[rigid-ion Morse (force field)] Ba2GeO4 (I4/mmm), +2% uniaxial strain along [001]: energy relative to the unstrained structure = 2.495 meV atom⁻¹, uniaxial stress σ (positive in tension) = 2.680 GPa
[DFT (PBEsol)] ordered Ga0.2Al0.8As (I-4): ε(0) = 12.2
[HISS] Mg2Zn3STe4 (R3m): calculated lowest direct bandgap = 1.975 eV, direction-averaged hole mass m_h (harmonic mean) = 0.344 m₀
[DFT (r2SCAN)] PdIn2SnBi (P3m1), lattice parameters set to CuIn2SnBi values: minimum optical phonon frequency ω_min at the Γ point (imaginary modes negative) = 55.76 cm^-1
[RPA@r2SCAN] Ba2RuH6 (Fm-3m): formation energy from the elements = -0.59 eV per atom
[DFT (PBEsol)] ScInAl2N4 (P2/m): calculated lowest direct bandgap = 1.875 eV
[hybrid DFT (HSE06)] ZnIn2 (I4/mcm): cell volume per atom = 22.6 Å3/atom
[PET-OMat-S (machine-learned potential)] HfSn2SiO8 (I-4m2): minimum optical phonon frequency ω_min at the Γ point (imaginary modes negative) = 78.61 cm^-1